- Cu2Al3 (space group I4/mmm, no. 139): MACE-MPA-0 (machine-learned potential) C11 131.7 GPa, C12 91.23 GPa, C13 83.16 GPa, C33 118.9 GPa, C44 -10.45 GPa
- Fe3PtNi4 (space group Pmmm, no. 47), +1% uniaxial strain along [100]: WC density of states within about 0.2 eV of the Fermi energy 0.874 states/eV per atom, electron spin polarization in an energy window around E_F -56.65 %, largest atomic spin magnetic moment 2.845 μ_B
- Ti2FeRuCo2Al2 (space group P-4m2, no. 115): SevenNet-l3i5 (machine-learned potential) (remark: without LO-TO splitting) top zone-centre optical mode 344 cm-1
- Ag5Se2Cl (space group C2/m), +0.8% biaxial strain in the (001) plane: r2SCAN atomic volume 21.6 Å3/atom
- SnY4S7 (space group P-3m1): GLLB-SC hole eff. mass (directional harmonic avg.) 1.639 m₀
- Zr2CrMnCo2 (space group Cmcm, no. 63), -3% biaxial strain in the (100) plane: PBEsol calculated E_gap 0.00 eV
- PdSi4 (space group Ccce, no. 68): r2SCAN atomic volume 15.3 Å3/atom
- Ta5Au3 (space group P4/mmm, no. 123): MACE-MPA-0 (machine-learned potential) atomic volume 17.9 Å3/atom